Simulation summary

At the HSE06 (CP2K, on a learned potential's structure) level, O hopping along Si³⁺-CH2(for O)-Ge(for Si⁴⁺) at a Si(001)/SiO2 interface, model A (across 12: Si-O-Si 140°) shows a reaction energy of the hop of 1.00 eV and a migration barrier of 3.61 eV.